First-principles data

## carbon (C) in Fd-3m, Na interstitial at the (111) intrinsic stacking fault, net charge +1, measured from its minimum-energy position in the bulk
PBEsol on rescaled r²SCAN geometries (VASP) results
remark: not checked against measurements
E$_{site}$ at d = 1.0 Å from the fault center (next to 6 C): -3.046 eV

## silver (Ag) in Fm-3m, Sc substituting for Ag at the (111) coherent twin boundary, relative to the bulk site
PBEsol on rescaled r²SCAN geometries (VASP) results
remark: not checked against measurements
site energy ΔE in a hexagonal (ABA) stacking environment, 0.0 Å from the central plane of the planar defect: 0.008 eV
segregation energy in a cubic-stacked layer 2.4 Å from the fault centre: -0.004 eV

## gold (Au) in Fm-3m, substitutional S on the Au site at the (111) intrinsic stacking fault, relative to the bulk site
r²SCAN (VASP) results
remark: not checked against measurements; a lower structure may be missing
site energy ΔE in a hexagonal (ABA) stacking environment, 1.2 Å from the central plane of the planar defect: -0.128 eV
segregation energy in a cubic-stacked layer 3.6 Å from the fault centre: -0.039 eV
segregation energy in a cubic-stacked layer 6.0 Å from the fault centre: -0.033 eV
segregation energy in a cubic-stacked layer 10.7 Å from the fault centre: -0.001 eV

## Cu in Fm-3m, solute Sb on the (111) surface, unreconstructed, with the B step (close-packed, with a triangular microfacet), on the vicinal (332) surface with terraces 11.7 Å wide, one Sb per 7.6 Å of step, relative to Sb in place of a top-layer Cu atom in the terrace's middle
PBEsol results
remark: not checked against measurements; sensitive to the k-mesh
substitutional site energy at a step-edge Cu position: -0.42 eV
relative energy of the solute on a first-layer Cu lattice site at the base of the step: 1.01 eV
site energy E$_{site}$ as an adatom attached to the step edge (bulk reference for the extra host Cu atom): -0.12 eV
site energy as a terrace adatom (extra Cu atom referenced to the bulk): 0.62 eV